DFT results

Formula & Symmetry & System & Theory & Remark & Conduction-band effective mass [m0] & expt. \\
\hline
SnF2Br2 & Cmmm & biaxially strained by +2.4% in the (010) plane & optB86b-vdW & - & 0.41 & - \\
ZrTi3O8 & Cmmm & [100]–[010] shear strain: +3% & GFN1-xTB (tight binding) & doubtful & 1.61 & - \\
delta-MgB2H8 & - & biaxially strained by -0.5% in the (100) plane & r2SCAN+D4 & - & 0.59 & - \\
ZrSn2S6 & C2/m & -2.25% equibiaxial strain in (001), other strain components zero & LDA & - & 0.63 & - \\
Sc3In3GaN7 & R3m & biaxially strained by +2.25% in the (0001) plane & PBEsol & - & 0.29 & - \\
AlGa2N3 & I-4m2 & - & r2SCAN & - & 0.23 & - \\
Cu2InAlO4 & C2/m & biaxially strained by +0.5% in the (010) plane & PBEsol & - & 0.50 & - \\
In2GeSiO7 & Cm & biaxially strained by -1% in the (010) plane & PBEsol & - & 0.30 & - \\
Zn6SSe5 & R3 & - & r2SCAN+D3(BJ) & - & 0.14 & - \\
YTaO4 & P-4m2 & - & PBEsol & doubtful & 0.65 & - \\
AlGa3O6 & R3 & +0.8% biaxial strain in the (10-10) plane & PBE+D3 & - & 0.27 & - \\
tetragonal PbTiO3 & P4mm & - & optB88-vdW & doubtful: the k-points may have missed a band edge, or a crossing of bands & 0.85 & - \\
SnWO5 & Pm & -3.6% uniaxial strain along [001] & PBEsol & - & 0.57 & - \\
2H-SiC & P63mc & - & revTPSS & - & 0.35 & SiC (α, wurtzite, P63mc): electron mass = 0.6 m_e \\
wurtzite AlSb & - & - & AM05 & - & 0.15 & AlSb (F-43m): electron mass = 0.3 m_e (mean value) \\
moschelite (HgI) & I4/mmm & uniaxial strain ∥ [100]: +1.5%, transverse dimensions constant & LAK & - & 0.21 & - \\